DFT results

Sc2PdZn16 [R3m] | DFT (r2SCAN) | reflectance trough wavelength 520 nm | dip reflectance 53 %
SrMg2Zn9 [R-3m] | DFT (r2SCAN) | reflectance trough wavelength 690 nm | dip reflectance 68 %
LiPd6Si4 [P-6m2] | DFT (r2SCAN) | reflectance trough wavelength 520 nm | dip reflectance 46 %
CaCo2Ga [R-3m] | DFT (r2SCAN) | reflectance trough wavelength 480 nm | dip reflectance 44 %
MnRhCuSn [F-43m] | DFT (r2SCAN) | reflectance trough wavelength 510 nm | dip reflectance 39 %
Sr2RhAu [Amm2] | DFT (r2SCAN) | reflectance trough wavelength 660 nm | dip reflectance 49 %
Ca3Ga2Si2 [C2/m] | DFT (r2SCAN) | reflectance trough wavelength 530 nm | dip reflectance 38 %
SrMgZnIn2 [I4mm] | DFT (r2SCAN) | reflectance trough wavelength 610 nm | dip reflectance 57 %
YPt2Al2 [I4/mmm] | DFT (r2SCAN) | reflectance trough wavelength 400 nm | dip reflectance 32 %
V5Co [Cmmm] | DFT (r2SCAN) | reflectance trough wavelength 460 nm | dip reflectance 53 %
Mn2CrAl [Fm-3m] | DFT (r2SCAN) | reflectance trough wavelength 560 nm | dip reflectance 35 %
BiCoPtO6 [P-31c] | r2SCAN+U | reflectance trough wavelength 600 nm | dip reflectance 14 %
Ca4Rh7Bi6 [Im-3m] | DFT (r2SCAN) | reflectance trough wavelength 550 nm | dip reflectance 52 %
Hf2Pt3 [Cmcm] | DFT (r2SCAN) | reflectance trough wavelength 650 nm | dip reflectance 34 %
Mg3Ir2PtIn3 [P-62m] | DFT (r2SCAN) | reflectance trough wavelength 410 nm | dip reflectance 37 %
SrCuGa2Al [I-4m2] | DFT (r2SCAN) | reflectance trough wavelength 740 nm | dip reflectance 40 %